Computed values

- CrIr3 (space group Pm-3m), +1.5% uniaxial strain along [111], other dimensions held: TPSS density of states within about 0.2 eV of the Fermi energy 0.722 states/eV per atom, avg. Fermi velocity vF 5.665 10⁵ m/s, spin polarization near EF 42.26 %, largest local magnetic moment (spin contribution) 1.882 μ_B, ΔE vs. the undeformed cell 6.435 meV atom⁻¹, uniaxial normal stress (compression negative) 9.903 GPa
- MoSnS2Te2 (space group P-3m1): BEEF-vdW (remark: doubtful) density of states within about 0.2 eV of the Fermi energy 0.651 states/eV per atom
- Hf2C (space group P-3m1, No. 164): WC density of states within about 0.2 eV of the Fermi energy 0.677 states/eV per atom, avg. Fermi velocity vF 3.305 10⁵ m/s
- Lu3InC (space group Pm-3m), +0.8% biaxial strain in the (110) plane: LAK density of states within about 0.2 eV of the Fermi energy 0.096 states/eV per atom
- CoRu2 (space group Cmcm, No. 63), in the unit cell of CoNi2: HSE03 density of states within about 0.2 eV of the Fermi energy 0.724 states/eV per atom
- Ag3BiSe4 (space group I-42m, No. 121): WC density of states within about 0.2 eV of the Fermi energy 0.587 states/eV per atom
- anti-ThCr2Si2-type Dy2BiO2, pressurized to 2.5 GPa: r2SCAN+SOC density of states within about 0.2 eV of the Fermi energy 0.833 states/eV per atom, largest local magnetic moment (spin contribution) 4.694 μ_B, largest orbital moment magnitude on any atom 0.737 μ_B
- Y3InN (space group Pm-3m, No. 221): r2SCAN (remark: doubtful: two programs disagree under PBEsol) density of states within about 0.2 eV of the Fermi energy 0.397 states/eV per atom
- Pd8SeS (space group P-4), +0.8% uniaxial strain along [100]: BEEF-vdW density of states within about 0.2 eV of the Fermi energy 0.508 states/eV per atom
- V4Re (space group I4/m, No. 87), in the unit cell of Ta4Re: r2SCAN density of states within about 0.2 eV of the Fermi energy 1.456 states/eV per atom
- Hf3AuN (space group Pm-3m, No. 221), +2% equibiaxial strain in (110): r2SCAN density of states within about 0.2 eV of the Fermi energy 0.528 states/eV per atom, ΔE vs. the undeformed cell 12.14 meV atom⁻¹, avg. in-plane stress (+ = tension) 5.733 GPa
- Nb2WSiGe5 (space group C2): LAK density of states within about 0.2 eV of the Fermi energy 0.293 states/eV per atom
- FeCo2Ge (space group P4/mmm, No. 123), +1.6% biaxial strain parallel to (001), zero out-of-plane strain: TM density of states within about 0.2 eV of the Fermi energy 0.447 states/eV per atom, avg. Fermi velocity vF 3.928 10⁵ m/s, spin polarization near EF -10.33 %, largest local magnetic moment (spin contribution) 2.848 μ_B
- Ta3NbC4 (space group Fmm2, No. 42): PBEsol density of states within about 0.2 eV of the Fermi energy 0.813 states/eV per atom
- Co3Pt (space group I4/mmm, No. 139), -3% uniaxial deformation along [001]: r2SCAN density of states within about 0.2 eV of the Fermi energy 0.894 states/eV per atom, spin polarization near EF -71.71 %, largest local magnetic moment (spin contribution) 2.000 μ_B
- YRh2B2C (space group I4/mmm), at 5 GPa: r2SCAN+SOC density of states within about 0.2 eV of the Fermi energy 0.316 states/eV per atom